Computed values

formula & case & functional & remark & result \\
\hline
Sn(OH)3-NHSn(OH)3 + H2O reaction (aq, Sn–N cleavage, cluster model of oxidized Sn nitride surface) & 3 further explicit waters, in pure water, hydrolysis & PBE0-D3(BJ)/SMD//B3LYP-D4 & this method missed its lab check; the metal has fewer neighbors than in many solids, so may react far more easily than its film; the metal may hold too few waters; ωB97M-V's barriers on metals are below measured ones; forms with a further bridge, which can be much lower, were left out & free energy of activation ΔG_act (25 °C, max. rise from reactants or any prior minimum) 51.5 kJ/mol; lg(k/s⁻¹) per bond from Eyring theory in pure H2O at 25 °C 3.8 \\
cleavage of the Ge–Ge bond in the Ge cluster model Ge(GeH3)2F-GeH3 by aqueous HF2⁻ & 3 further explicit waters, etchant at 1 mol/L, associative path & r2SCAN-D4/SMD//B3LYP-D4 & this method missed its lab check; ωB97M-V's barriers for Ge and SiGe are far above those from measured etch rates & free energy of activation ΔG_act (25 °C, max. rise from reactants or any prior minimum) 120.2 kJ/mol; log10 of the Eyring rate constant per bond (s⁻¹) at 25 °C and 1 M etchant -8.3 \\
hydrolytic cleavage of the gallium–phosphorus bond of the GaP model compound GaCl2(H2O)-PH2 by H3O⁺ in aqueous acid & 3 further explicit waters, etchant at 1 mol/L, hydrolysis & PBE0-D3(BJ)/SMD//B3LYP-D4 & this method missed its lab check; the metal has fewer neighbors than in many solids, so may react far more easily than its film; the metal may hold too few waters; ωB97M-V's barriers on metals are below measured ones & free energy of activation ΔG_act (25 °C, max. rise from reactants or any prior minimum) 44.5 kJ/mol; log10 of the Eyring rate constant per bond (s⁻¹) at 25 °C and 1 M etchant 5.0 \\
Zr-N bond breaking by aqueous H3PO4 etchant on surface-oxidized Zr nitride (surface cluster model Zr(OH)3-NH2) & 3 further explicit waters, etchant at 1 mol/L, a second alternative to the lowest path found, a path on which the metal first binds the new group & LC-ωPBE-D3(BJ)/SMD//B3LYP-D4 & this method missed its lab check; rough, as a constrained structure stands in for a saddle; the metal has fewer neighbors than in many solids, so may react far more easily than its film; the metal may hold too few waters; ωB97M-V's barriers on metals are below measured ones & free energy of activation ΔG_act (25 °C, max. rise from reactants or any prior minimum) 71.2 kJ/mol \\